| compound | symmetry | case | functional | remark | result |
|---|---|---|---|---|---|
| short-circuited TiN(111)/Hf₀.₅Zr₀.₅O₂(001)/TiN(111) capacitor with a polar Pca2_1 film and N-terminated electrodes | - | 8 cation planes thick, ordered alloy, rock-salt TiN strained to fit the film, abrupt single-domain model, polarization counted from cubic fluorite, with 1 O added for each outermost cation at its top interface, polarized away from the top interface | HSE06 band edges on the r²SCAN+rVV10 line-up | this method missed its lab check; an electrode reconstructed; sensitive to spin | electron barrier (interface that the polarization points away from) 4.22 eV; electron barrier (interface that the polarization points toward) 4.79 eV; hole barrier (interface that the polarization points away from) 1.57 eV; hole barrier (interface that the polarization points toward) 1.00 eV |
| amorphous InGaO_x (In/Ga = 2/1) | - | Ga atom (bonded to 6 O; to 4 O without the defect; 3.72 Å from the defect) at interstitial H (charge -1; as H on metal; nearest metals In at 1.8 Å, In at 2.0 Å, Ga at 2.4 Å, Ga at 3.3 Å and Ga at 3.6 Å) | DFT-r2SCAN | such values missed their lab check; a learned potential made the glass; usually not the lowest form at this charge | quadrupole coupling C_Q of ⁷¹Ga 18.9 MHz; field-gradient asymmetry η 0.33 |
| NbSi2 | P6222 | B on Si's site | DFT-r2SCAN | not checked against measurements | formation energy relative to that of B's most stable site (extreme Si-rich limit, where a native defect costs no energy) 2.24 eV |
| zinc blende gallium(III) phosphide | F4̄3m | v_P-Hᵢ, charge 0, C2v symmetry, local vibrational mode: the highest of 3 | PBEsol at r²SCAN's lattice | the cell may be too small; may depend on the cell's size and k-points; rough, as the stretch pulls hard on its neighbours | harmonic wavenumber 852 cm-1 |
| gaseous HfCpMe2 | - | name: (cyclopentadienyl)dimethylhafnium | G0W0@ωB97X-D3(BJ)//ωB97X-D3(BJ) | not checked against measurements | binding energy of occupied level 7 (counted from the highest, with levels of like energy grouped) 13.4 eV; binding energy of occupied level 8 (counted from the highest, with levels of like energy grouped) 13.7 eV; binding energy of occupied level 9 (counted from the highest, with levels of like energy grouped) 14.0 eV; binding energy of occupied level 10 (counted from the highest, with levels of like energy grouped) 17.8 eV; binding energy of occupied level 11 (counted from the highest, with levels of like energy grouped) 18.2 eV; binding energy of occupied level 12 (counted from the highest, with levels of like energy grouped) 21.0 eV |
| titanium mononitride (TiN) | Fm3̄m | migration of the In interstitial | DFT-r2SCAN | not checked against measurements | migration barrier (in all three dimensions) 1.55 eV; solution energy at the highest saddle (against bulk In) 16.12 eV; energy of the true interstitial above the lowest form, where it takes a host atom's site 1.11 eV; migration barrier as a true interstitial, never resting on a host atom's site 0.44 eV |
| ZrCl₄···CH₃SH precursor complex on the gas-phase protolysis pathway to Zr(CH₃S)Cl₃ + HCl | - | 2S+1 = 1 | ωB97M-V//ωB97X-D3(BJ) | not checked against measurements | enthalpy at 298 K relative to the separated reactants -55.5 kJ/mol |
| hexagonal boron nitride | - | Al_B-N_B, at the measured lattice, charge -1, spin 1/2, about C1 symmetry, nucleus: N with 3 N at 1.42 to 1.48 Å, part of the defect, 4.41 Å from the atom with the most spin | r²SCAN on HSE06 geometries | this charge is never the stable one; a lower, rearranged state exists | quadrupole coupling eQVzz/h of ¹⁴N -7.94 MHz; net spin on the atom (in its Voronoi cell) 0.000 electrons |
| CH₂OH(ads) → CH₂(ads) + OH(ads) on Rh(100) | - | - | rev-vdW-DF2 | not checked against measurements | reaction energy (each species adsorbed separately) -0.55 eV |
| hexacoordinate site on the (011̄2) face of GaF₃ | - | ligand transfer F* + TiCl4 → Cl* + TiFCl3, which hands Cl to a top Ga atom (originally bonded to 6 F), A = 2.01 nm² per surface cell | rev-vdW-DF2//r²SCAN+rVV10 | not checked against measurements | adsorption energy before reaction (negative if bound) -1.23 eV; reaction energy (from the separated reactants to the separated products) -0.28 eV; reaction energy (from the separated reactants to the adsorbed products, before desorption) -0.71 eV; desorption energy of the gaseous product 0.43 eV; reaction energy (from the separated reactants to the separated products, in the surface's lowest form found) -0.44 eV |
| bare α-Al₂O₃(11̄02) slab | - | etch step *Al + *OH + HCl(g) → *Al-Cl + H2O(g) (HCl turning OH into H2O; once the site has reacted with 1 HCl), 1.22 nm² slab model | r²SCAN+rVV10 | the saddle covers only a later part of the step | Al-Cl distance at the transition state (a bond that the reaction forms) 2.58 Å; O-H distance at the transition state (a bond that the reaction forms) 2.03 Å; Cl-H distance at the transition state (a bond that the reaction breaks) 1.31 Å; O-Al distance at the transition state (a bond that the reaction breaks, shortest of 3) 1.82 Å; O-Al distance at the transition state (a bond that the reaction breaks, longest of 3) 2.48 Å |
| bond scission in adsorbed SiI₃CH₃ yielding SiI₂CH₃* + I* on the Si/Ti-terminated (131) plane of the C54 polymorph of TiSi₂ (Miller indices for a < b < c) | - | - | optB88-vdW//rev-vdW-DF2 | not checked against measurements; an adsorbate has partly split | reaction energy (each species adsorbed separately) -1.24 eV |
| amorphous oxide with a metal composition of In:Ga:Zn = 3:1:2 | - | O atom (bonded to 2 In and 1 Ga; to 3 In and 1 Ga without the defect; 2.38 Å from the defect) at an O vacancy (charge +2; the missing O was bonded to 2 In, 1 Ga and 1 Zn; nearest metals In at 2.0 Å, Ga at 2.1 Å, In at 2.6 Å, Zn at 2.8 Å and Zn at 3.2 Å) | LAK on r²SCAN geometries | such values missed their lab check; a learned potential made the glass; includes a lasting rearrangement of the glass | quadrupole coupling C_Q of ¹⁷O 2.10 MHz |
| silicon (100) surface (2×1) whose dimers each carry one hydrogen atom and one OH group, with all the groups on the same side of the row | - | N atom (in a molecule with no bond to the surface; bonded to N and C; accepting an H bond from O) of intact adsorbed benzotriazole, surface concentration Γ = 0.85 nm⁻² | r²SCAN+rVV10 | the surface is metastable, as it has a lower form | bond length N-N 1.30 Å; bond length N-C 1.37 Å; hydrogen-bond length from H to its acceptor (accepted from O) 1.82 Å; height above the adsorbate-free surface's top heavy atom 1.9 Å |
| the reaction WCl5* + Si(CH3)3* → WCl4* + SiCl(CH3)3* on W(110) | - | - | optB88-vdW//rev-vdW-DF2 | this method puts whole depositions too far uphill | reaction energy (each species adsorbed separately) 0.45 eV |
| polar orthorhombic HfO₂ (space group Pca2_1) with 6.25% of the cations replaced by La and 6.25% by Nb | - | (001) thin film, in-plane biaxial strain +2%, one Hf₂₈La₂Nb₂O₆₄ quasirandom supercell, homogeneous ferroelectric switching with the path passing through the tetragonal polymorph | DFT-PBEsol | not checked against measurements; the tetragonal structure is distorted | energy of the reversed state relative to the start, with the dopants left in place -5.2 meV per formula unit; spontaneous polarization (half the charge switched along c) 43.8 μC/cm² |
| neutral Ga–N bond hydrolysis in GaCl₂(H₂O)–NHGa(OH)₂(H₂O) (GaN cluster model) in water | - | hydrolysis in pure water, 3 additional explicit water molecules | ωB97M-V/SMD//B3LYP-D4 | this method missed its lab check; the change with temperature is unreliable; the metal has fewer neighbors than in many solids, so may react far more easily than its film; the metal may hold too few waters; ωB97M-V's barriers on metals are below measured ones; forms with a further bridge, which can be much lower, were left out | Gibbs energy barrier at 80 °C (largest rise from the reactants or any minimum reached first) 61.7 kJ/mol; log10 of the Eyring rate per bond in s⁻¹ (80 °C, in pure water) 3.7; Gibbs energy barrier at 160 °C (largest rise from the reactants or any minimum reached first) 76.0 kJ/mol; log10 of the Eyring rate per bond in s⁻¹ (160 °C, in pure water) 3.8 |
| first transition state in the aqueous cleavage of the Si-N bond of SiF2-NH in the ring SiF2NH(SiH2NH)3 (a cluster model of silicon nitride) by acid hydrolysis with H3O⁺ | - | 3 further explicit waters, etchant at 1 mol/L, associative path; at this point: Si-O forms | ωB97M-V/SMD//B3LYP-D4 | - | Si-N Wiberg bond order (bond to the leaving group) 0.62; intrinsic atomic orbital charge on the central Si 1.99 e; intrinsic atomic orbital charge on the leaving N -1.00 e |
| aqueous [Ce(C5H7O2)(H2O)6]³⁺ | - | square antiprismatic, singlet, ligand bound by 2 carbonyl O; ligand, in any protonation state: acetylacetonate | B3LYP-D4/C-PCM with no outer waters | - | bond length from Ce to the ligand's carbonyl O 2.228 Å; shortest bond length from Ce to water 2.468 Å; longest bond length from Ce to water 2.519 Å |
| C on Te's site beside a vacancy of Te across the layer in free-standing monolayer 2H-MoTe2 | - | - | rev-vdW-DF2 | such values missed their lab check | transition level above valence band (-1/-2) 1.77 eV; transition level below conduction band (-1/-2) -0.66 eV; transition level relative to the vacuum level (-1/-2) -3.31 eV |
| a-Ga₂O₃ | - | O atom (bonded to 3 Ga at 1.83 to 1.94 Å), no defects, quench #6 | DFT-r2SCAN | such values missed their lab check; a learned potential made the glass | quadrupole coupling C_Q of ¹⁷O 5.61 MHz; field-gradient asymmetry η 0.25 |
| GeSe (amorphous) | - | reaction Ge-Se + H2 → Ge-H + H-Se of one molecule with one Ge-Se bond, at one 2.4 Å bond picked as typical, with the attacked Ge bonded to 2 Se and 2 Ge, and the leaving Se to 2 Ge at an angle of 96° to the bond, in the product | r²SCAN+rVV10 | a learned potential made the glass | Bader charge of the attacked Ge 0.50 e; Bader charge of the leaving Se -0.31 e; Bader charge of the molecule's attacking H -0.29 e; Bader charge of the transferred H 0.02 e |
| MoO₂Cl₂ on unpassivated, bare Cu(110) | - | associative (non-dissociative) adsorption at 0.93 nm⁻² | r²SCAN+rVV10 | partly dissociated, with a bond stretched by over 18%; at best metastable, as a reacted form is lower in r2SCAN+rVV10 | shortest bond from adsorbate Mo to surface Cu 2.68 Å; shortest bond from adsorbate Cl to surface Cu 2.25 Å; shortest bond from adsorbate O to surface Cu 1.94 Å; largest change in Mo-Cl bond length on adsorption 0.425 Å; largest change in Mo-O bond length on adsorption 0.083 Å |
| monoclinic zirconium oxide | P2₁/c | Cl_O-Hᵢ, charge -1, spin 1/2, on the O site with 3 Zr at a mean 2.09 Å, about C1 symmetry, nucleus: Cl with 1 H at 2.42 Å, 4 Zr at 2.44 to 2.85 Å and 3 O at 2.55 to 2.77 Å, part of the defect, 2.47 Å from the atom with the most spin | r²SCAN on HSE06 geometries | the isotropic part lacks core polarization; in a test radical the isotropic part was over 25% off the all-electron value | isotropic ³⁵Cl hyperfine coupling a -2.95 MHz; axial ³⁵Cl hyperfine coupling b (A∥ = a + 2b) -0.41 MHz |